First-principles data

SmHfF7 [P21] | r2SCAN meta-GGA | K0 53 GPa
Mg2CdWO6 [P21] | r2SCAN meta-GGA | K0 158 GPa
W3CoB3 [Cmcm] | r2SCAN meta-GGA | K0 361 GPa
K6MnF8 [Fm-3m] | r2SCAN+U | K0 34 GPa
GaV2O4 [I41/amd] | r2SCAN+U | K0 206 GPa
Sn2Te3O8 [Cmcm] | r2SCAN meta-GGA | K0 27 GPa
Dy-123 (DyBCO) | r2SCAN meta-GGA | K0 127 GPa
LiTi63 [Fmm2] | r2SCAN meta-GGA | K0 115 GPa
Gd2AgSi3 [Fddd] | r2SCAN+rVV10 | K0 100 GPa
Sc3CoC4 [Immm] | r2SCAN meta-GGA | K0 183 GPa
Sr2TaN3 [C2/c] | r2SCAN meta-GGA | K0 76 GPa
LuMoO4 [C2/c] | r2SCAN+U | K0 175 GPa